DFT results

| Compound | Symmetry | Theory | Remark | Highest zone-center phonon [cm⁻¹] |
|---|---|---|---|---|
| SrCa2Al | P4mm, #99 | SevenNet-0 (machine-learned potential) | without LO-TO splitting | 177 |
| Y4Rh2Au | R-3m, #166 | PET-MAD-S 1.6 (machine-learned potential) | without LO-TO splitting | 175 |
| PtPdNi2 | R-3m, #166 | EAM (force field) | without LO-TO splitting | 289 |
| RbCrSe2 | R-3m, #166 | DFT-PBEsol | without LO-TO splitting | 255 |
| IrZnIn2 | P6_3/mmc, #194 | MACE-MPA-0 (machine-learned potential) | without LO-TO splitting | 185 |
| ScPt5Zn4 | P4/mmm, #123 | PET-OMat-S (machine-learned potential) | without LO-TO splitting | 249 |
| Au3ZnSn3 | R-3 | PET-OMAD-S (machine-learned potential) | without LO-TO splitting | 156 |
| HfNbCSn | P-3m1 | DFT-PBEsol | without LO-TO splitting | 634 |
| Pb4SnS3Se2 | Cm, #8 | DFT-PBEsol | without LO-TO splitting | 204 |
| GaAlPSb | P2/m | DFT-PBEsol | without LO-TO splitting | 402 |
| InGa2Al3P6 | C2, #5 | PET-OMAD-S (machine-learned potential) | without LO-TO splitting | 429 |
| Cd4HgS2Se3 | R3m, #160 | Stillinger-Weber (force field) | without LO-TO splitting | 361 |
| YScIn2N4 | P4mm, #99 | PET-MAD-S 1.6+D3(BJ) (machine-learned potential) | without LO-TO splitting | 625 |
| LaPd2Ga | P6_3/mmc, #194 | DFT-PBEsol | without LO-TO splitting | 189 |
| CrMnCoSi | F-43m, #216 | DFT-PBEsol | doubtful; without LO-TO splitting | 370 |
| Cs2PtF4Cl2 | I4/mmm, #139 | SevenNet-0 (machine-learned potential) | without LO-TO splitting | 487 |
| Fe2Pd3Ni | C2/m, #12 | EAM (force field) | without LO-TO splitting | 248 |
| TaRu3Al2 | P4/mmm, #123 | PET-MAD-S 1.6 (machine-learned potential) | without LO-TO splitting | 402 |
| Sc2Fe3Cu | P6_3/mmc, #194 | MACE-MPA-0 (machine-learned potential) | without LO-TO splitting | 262 |
| La2FePdO6 | R-3, #148 | DFT-PBEsol | not the ground state; without LO-TO splitting | 553 |
| Sr3As2 | Immm, #71 | DFT (LDA) | without LO-TO splitting | 169 |
| Hf2FeIn | P4/mmm, #123 | DFT-PBEsol | without LO-TO splitting | 199 |
| TiW2Mn | F-43m, #216 | DFT-r2SCAN | without LO-TO splitting | 296 |
| HfZr2Ti2N5 | Immm, #71 | PET-OMat-S (machine-learned potential) | without LO-TO splitting | 574 |
| Hf3Ni2Si4 | C2/m, #12 | SevenNet-l3i5 (machine-learned potential) | without LO-TO splitting | 420 |
| BaAuGe2 | Cmcm, #63 | PET-MAD-S 1.6 (machine-learned potential) | without LO-TO splitting | 205 |
| Hf4FePt | P4/mcc | DFT-PBEsol | without LO-TO splitting | 286 |
| Cs2BaCd2Se4 | C2/m | SevenNet-0+D3(BJ) (machine-learned potential) | without LO-TO splitting | 177 |
| MnFe2Co | P-6m2, #187 | MEAM (force field) | without LO-TO splitting | 293 |
| KAg2VO4 | I-42m, #121 | PET-MAD-S 1.6+D3(BJ) (machine-learned potential) | doubtful: it relaxed to a cell whose proportions differ from the given one's by over 8%; without LO-TO splitting | 767 |
| SrCa8Bi6 | R-3, #148 | DFT-PBEsol | without LO-TO splitting | 194 |
| In3PAs2 | I-4m2 | PET-MAD-S 1.6+D3(BJ) (machine-learned potential) | without LO-TO splitting | 300 |